Simulation summary

formula	space group	case	method	remark	result
BaZn2Sb2	P-3m1	-	optB88-vdW	doubtful: it includes the strain energy of another functional's geometry	E_form -0.49 eV per atom
MgBe2N2	P-3m1	-	HSE06 hybrid DFT	-	computed maximum gap around the Fermi energy 5.409 eV; computed energy gap between occupied and unoccupied states 5.409 eV
NaTe	Pbam	-	DFT (PBEsol)	-	mean atomic volume 27.7 Å^3/atom
Pd6AlIn	Fm-3m	-	DFT (PBEsol)	-	bulk modulus K 182 GPa
NbAu6Ni	P4/mmm	-	DFT (PBEsol)	-	mean density of states in a window of roughly ±0.4 eV centred on EF 1.157 states/eV per atom; maximum site-projected spin moment 0.000 μ_B
(010)-oriented PbSn2Te3 surface	Immm	9.5 Å film	SCAN	-	electron affinity χ 3.85 eV
Hf3Mn2Pd	P4/mmm	-	BEEF-vdW	-	mean density of states in a window of roughly ±0.2 eV centred on EF 0.495 states/eV per atom
Ag2CuPSe4	I-4	substitutional arsenic on the phosphorus site (As_P), 1 in 5	r2SCAN+SOC	-	computed maximum gap around the Fermi energy 0.373 eV; computed energy gap between occupied and unoccupied states 0.373 eV